Computed values

- Ca2Rh2Sb (C2/c), (100) surface, 4.8 Å film: optPBE-vdW (remark: doubtful: it includes the strain energy of another functional's geometry) surface energy per unit area 1.15 J/m^2
- Sc3Ni2In4 (P-6, hexagonal): r2SCAN DOS within ~0.4 eV of EF 0.378 states/eV per atom